Computed values

Within GGA-PBEsol, Zr2SiPb in Pmn21 (-1% uniaxial strain along [010]) is found to have a longest distance from Si to its first shell of neighbours of 2.834 Å and a mean transverse strain of 0.316 %. Within r²SCAN, orthorhombic ZrTiSi4 in Pmmn (+2% isotropic strain within the (010) plane) is found to have a longest distance from Si to its first shell of neighbours of 2.856 Å and a strain normal to the (010) plane of -0.979 %. SnGeSi2O8 in Pmmm (+3% biaxial strain in the (001) plane) was studied in GGA-PBEsol, where its longest distance from Si to its first shell of neighbours equals 1.921 Å and its strain normal to the (001) plane equals -0.848 %. orthorhombic Hf3Ni2Si3 in Cmcm (+1.5% isotropic strain within the (001) plane) was studied in DFT-LDA, where its longest distance from Si to its first shell of neighbours equals 2.810 Å. Within GGA-PBE, orthorhombic CoNiSi2 in Pmc21 (-1.5% isotropic strain within the (010) plane) is found to have a longest distance from Si to its first shell of neighbours of 2.580 Å and a strain normal to the (010) plane of 1.345 %. Within r²SCAN, ZrSi3O8 in Fmm2 (-1.5% biaxial strain in the (100) plane) is found to have a longest distance from Si to its first shell of neighbours of 1.619 Å and a strain normal to the (100) plane of 1.532 %. Within GGA-PBEsol, orthorhombic TiGeSi in F222 is found to have a longest distance from Si to its first shell of neighbours of 2.811 Å. orthorhombic CoNi3Si8 in Cmmm (+3% [001] uniaxial strain) was studied in GGA-PBE, where its longest distance from Si to its first shell of neighbours equals 2.729 Å and its mean transverse strain equals -0.824 %. monoclinic Sn3Ge2Si in Cm (-1.2% [100] uniaxial strain) was studied in r²SCAN, where its longest distance from Si to its first shell of neighbours equals 2.611 Å and its mean transverse strain equals 0.232 %. orthorhombic Ge4Si in Imma (+1.5% isotropic strain within the (001) plane) was studied in GGA-PBEsol, where its longest distance from Si to its first shell of neighbours equals 2.428 Å and its strain normal to the (001) plane equals -1.179 %. monoclinic Ge3Si3N8 in Cc (+1.5% isotropic strain within the (001) plane) was studied in GGA-PBE, where its longest distance from Si to its first shell of neighbours equals 1.782 Å and its strain normal to the (001) plane equals -0.853 %. Within DFT-LDA, orthorhombic TiSiO4 in Cmmm (-3% isotropic strain within the (001) plane) is found to have a longest distance from Si to its first shell of neighbours of 1.804 Å and a strain normal to the (001) plane of 2.024 %. Within GGA-PBE, TiSi2O6 in C222 is found to have a longest distance from Si to its first shell of neighbours of 1.642 Å. Within GGA-PBEsol, monoclinic SiSn in Cm (-2% isotropic strain within the (100) plane) is found to have a longest distance from Si to its first shell of neighbours of 2.653 Å and a strain normal to the (100) plane of 1.122 %. Within GGA-PBE, monoclinic HgSiO3 in C2/m (under 6 GPa) is found to have a longest distance from Si to its first shell of neighbours of 1.871 Å and a change in volume of -6.278 %. monoclinic ZrMoPt4Si6 in Pm (-0.75% [001] uniaxial strain) was studied in GGA-PBEsol, where its longest distance from Si to its first shell of neighbours equals 2.898 Å and its mean transverse strain equals 0.229 %. TiPtSi2 in Pmn21 (+1% biaxial strain in the (001) plane) was studied in GGA-PBE, where its longest distance from Si to its first shell of neighbours equals 2.679 Å and its strain normal to the (001) plane equals -0.830 %. high-temperature clinoenstatite (MgSiO3) in C2/c (-0.75% isotropic strain within the (001) plane) was studied in GGA-PBE, where its longest distance from Si to its first shell of neighbours equals 1.682 Å and its strain normal to the (001) plane equals 0.510 %. Within GGA-PBE, orthorhombic PtSi (+1.5% isotropic strain within the (001) plane) is found to have a longest distance from Si to its first shell of neighbours of 2.929 Å and a strain normal to the (001) plane of -1.344 %. Within GGA-PBE, monoclinic Pd3Ni5Si8 in Pm (-1.5% isotropic strain within the (010) plane) is found to have a longest distance from Si to its first shell of neighbours of 2.713 Å and a strain normal to the (010) plane of 1.952 %. Within GGA-PBEsol, monoclinic PbSi3C2Ge2 in Cm (+1% isotropic strain within the (001) plane) is found to have a longest distance from Si to its first shell of neighbours of 1.959 Å and a strain normal to the (001) plane of -0.629 %. Within GGA-PBE, monoclinic Ti4CoNi3Si4 in Pm (-2% isotropic strain within the (001) plane) is found to have a longest distance from Si to its first shell of neighbours of 2.608 Å and a strain normal to the (001) plane of 1.564 %. monoclinic Al2GeSiO7 in Cm (-1.5% isotropic strain within the (001) plane) was studied in GGA-PBEsol, where its longest distance from Si to its first shell of neighbours equals 1.691 Å and its strain normal to the (001) plane equals 1.189 %. kyanite (Al2SiO5) in P-1 (at 1.5 GPa) was studied in r²SCAN, where its longest distance from Si to its first shell of neighbours equals 1.646 Å and its change in volume equals -0.763 %. orthorhombic Ni2Si (-3% isotropic strain within the (001) plane) was studied in GGA-PBEsol, where its longest distance from Si to its first shell of neighbours equals 2.544 Å and its strain normal to the (001) plane equals 3.273 %. Zn3Pt3Si2 in Pmmm (at 4 GPa) was studied in GGA-PBEsol, where its longest distance from Si to its first shell of neighbours equals 2.777 Å and its change in volume equals -2.166 %. orthorhombic SiGeC14 in Imm2 (+0.75% isotropic strain within the (100) plane) was studied in GGA-PBE, where its longest distance from Si to its first shell of neighbours equals 1.811 Å and its strain normal to the (100) plane equals -0.200 %. HfZrV2Si4 in Pmm2 (at 2.5 GPa) was studied in r²SCAN, where its longest distance from Si to its first shell of neighbours equals 3.005 Å and its change in volume equals -1.642 %. monoclinic Pt2Pd2GeSi3 in Pm (-0.5% isotropic strain within the (001) plane) was studied in GGA-PBE, where its longest distance from Si to its first shell of neighbours equals 2.893 Å and its strain normal to the (001) plane equals 0.566 %. orthorhombic TiSi in Cmmm (-2.4% isotropic strain within the (100) plane) was studied in GGA-PBEsol, where its longest distance from Si to its first shell of neighbours equals 2.745 Å and its strain normal to the (100) plane equals 3.201 %. GeSiO4 in Cmmm (+3% uniaxial strain along [010]) was studied in GGA-PBEsol, where its longest distance from Si to its first shell of neighbours equals 1.814 Å and its mean transverse strain equals -0.215 %. Within GGA-PBEsol, monoclinic ZrHfSiO6 in P2 (+4.5% [010] uniaxial strain) is found to have a longest distance from Si to its first shell of neighbours of 1.634 Å and a mean transverse strain of -2.001 %.